Computed values

| Compound | Symmetry | Method | Result |
|---|---|---|---|
| orthorhombic ZrIrZn<sub>2</sub> | Pmmn | r2SCAN | nearest neighbours (Ir–Zn) 2.63 Å; nearest neighbours (Zr–Ir) 2.73 Å |
| Ti2CBi | P63/mmc | r2SCAN | nearest neighbours (Ti–C) 2.16 Å; nearest neighbours (Ti–Bi) 3.03 Å |